- amorphous In-Ga oxide (In:Ga = 3:1), In atom (neighbours O at 2.07, 2.19, 2.21, 2.24 and 2.31 Å; H at 1.80 Å; nearest metal Ga at 3.07 Å; 1.8 Å from the defect) at interstitial H (charge -1; as H on metal; nearest metals In at 1.8 Å, In at 1.9 Å, In at 2.9 Å, In at 3.2 Å and In at 3.3 Å): r2SCAN meta-GGA (remark: such values missed their lab check, which had only other elements; a learned potential made the glass; usually not the lowest form at this charge) ¹¹⁵In nuclear quadrupole coupling constant (C_Q) 169 MHz, quadrupole asymmetry parameter η 0.45
- cleavage of the Si–N bond in the silicon nitride model cluster Si(OH)2F-NHSiH3 by aqueous OH⁻ in the presence of N(CH3)4⁺, 3 additional explicit water molecules, 1 M preassociated etchant, associative pathway: r2SCAN-D4/SMD//B3LYP-D4 (remark: this method missed its lab check) free energy of the pre-reaction complex with respect to the isolated reactants at 25 °C -38.1 kJ/mol, ΔG‡(TS1) relative to separated reactants (Si–O formation + 2 H transfers, 25 °C) 20.2 kJ/mol, Gibbs free energy of the first intermediate (adduct) relative to the separated reactants at 25 °C -22.7 kJ/mol, Gibbs energy ΔG of transition state 2 (transfer of hydrogen) relative to the infinitely separated reactants at 25 °C 1.4 kJ/mol, G(INT2, adduct) − G(separated reactants) at 25 °C -3.0 kJ/mol, Gibbs energy of the third reaction intermediate (adduct) minus the summed Gibbs energies of the individual reactants at 25 °C -8.5 kJ/mol
- Cr at the Σ13 (431)[-111] symmetric tilt grain boundary in bcc Mo, one solute atom per 1.01 nm²: DFT (PBEsol) (remark: only its sign in r2SCAN was checked against measurements) ΔW_sep per solute atom (Rice-Wang), solute at the most stable site of either fracture surface, negative for embrittlement 0.60 eV
- vapor-phase ligand metathesis of MoO2F2 with SiH2I2 giving MoO2FI and SiH2FI: PW6B95-D3(BJ)//ωB97X-D3(BJ) (remark: not checked against measurements) activation enthalpy at 298 K relative to the separated reactants on the singlet surface 30.2 kJ/mol
- OH-terminated m-ZrO2(-111) (4.5 bridging OH nm⁻²), surface Zr atom (bonded to 6 O; 1.8 Å below the adsorbate-free surface's top heavy atom) beside intact adsorbed GaEt3, surface coverage 0.75 nm⁻²: HSE06 ΔSCF on r2SCAN+rVV10 geometries (remark: its lab check passed, but had no case like this; a bond of the surface opens; less sure for a transition metal in a compound) Zr 3d5/2 BE shift from the substrate signal 0.06 eV
- H monomer on bare GaN(10-10): transition-state theory on r2SCAN+rVV10 (remark: this method missed its lab check on barriers; the saddle lies beneath the surface) single-path hopping rate in the second most favourable direction at 25 °C 2.8e-24 s⁻¹, single-path hopping rate in the second most favourable direction at 100 °C 6.8e-17 s⁻¹, single-path hopping rate in the second most favourable direction at 250 °C 1.9e-08 s⁻¹, single-path hopping rate in the second most favourable direction at 400 °C 0.00091 s⁻¹
- monoclinic HfO2 [P21/c], substitutional Si on the Hf site paired with an interstitial H atom, net spin moment: 0 μB for charge +1, 1 μB for charge 0: r2SCAN + one-dimensional multiphonon theory with HSE06 coupling (remark: one charge is never the lowest (negative U); one vibration describes it poorly; from an extrapolated curve; other routes probably dominate; such values missed their lab check badly, and real capture can be far faster) electron capture cross section by direct multiphonon emission at 300 K for the defect in charge state +1 1.9e-18 cm²
- initially bare Cu(110), then modified (added Cl: 8.4 per nm²), recoil ejection of CuCl from the surface, kick along the outward normal to the group CuCl as a whole with ligands that it shared with its neighbours, which has 7 Cu-Cu, 1 Cu-Cl and 2 Cl-Cu bonds to the surface and whose Cu lies 1.82 Å below the highest atom, 0.72 nm² cell at 0 K, one trajectory after a recoil of 5.587 eV: r2SCAN molecular dynamics sphere-integrated magnetic moment on the CuCl fragment after 141.97 fs 0.00 Bohr magnetons, sphere-integrated magnetic moment on the CuCl fragment after 167.93 fs 0.00 Bohr magnetons, sphere-integrated magnetic moment on the CuCl fragment after 203.66 fs 0.00 Bohr magnetons, sphere-integrated magnetic moment on the CuCl fragment after 243.84 fs 0.00 Bohr magnetons
- amorphous GeSe2, reaction Ge-Se + H2S → Ge-SH + H-Se of one molecule with one Ge-Se bond, at one 2.39 Å bond picked as typical, with the attacked Ge bonded to 4 Se, and the leaving Se to 1 Se and 1 Ge at an angle of 102° to the bond, in the product: r2SCAN+rVV10 (remark: a learned potential made the glass) partial charge of the attacked germanium from Bader analysis 1.10 e, Bader charge on the leaving Se atom 0.07 e, Bader charge on the S atom of the molecule -0.37 e, Bader charge on the transferred H atom -0.04 e
- reactant-complex minimum on the gas-phase potential energy surface for the silylation RhCl3 + SiH2Cl2 → Rh(SiHCl2)Cl2 + HCl, spin-zero state: PBE0-D3(BJ)//ωB97X-D3(BJ) (remark: not checked against measurements; a ground state's spin is unsure) enthalpy at 298 K with respect to the infinitely separated reactants -72.8 kJ/mol
- magnesium substituting for nickel at the Σ9 (221)[1-10] symmetric tilt grain boundary in CsCl-type NiAl, solute on the Ni site 2.7 Å away from the interface plane, boundary area of 0.74 nm² per solute atom: r2SCAN meta-GGA (remark: not checked against measurements) bulk-to-segregation-site energy difference for the solute, substitutional in bulk NiAl as reference (negative = exothermic segregation) -0.25 eV
- R3m-structured InGaZnO4 with 7.7×10²⁰ B atoms per cubic centimeter in place of 6.25% of its In atoms, crystal with Ga and Zn in separate layers, periodic array of neutral dopants, at the undoped r2SCAN lattice, a competing form, site symmetry m: r2SCAN meta-GGA (remark: not checked against measurements) energy above the most stable configuration (3m site symmetry) 0.28 eV, mean bond distance between the boron atom and its first neighbours 2.291 angstrom, smallest interatomic separation between B and its nearest neighbors (NN) 1.391 angstrom, longest B nearest-neighbor bond length 3.242 angstrom, distance of B from the ideal lattice position 1.11 angstrom